crystal	space group	case	method	surface energy γ [J/m2]
B2 YAu	Pm-3m	(111) surface	r2SCAN meta-GGA	1.16